ωB97M(2) with measured sublimation enthalpies gives the reaction MoH2Cp2(g) + 10 H2O(g) → Mo(s) + 10 CO(g) + 16 H2(g) (remark: the same calculation in ωB97M-V missed its lab check) a ΔH$_{r}$ at 298 K of 11.08 eV.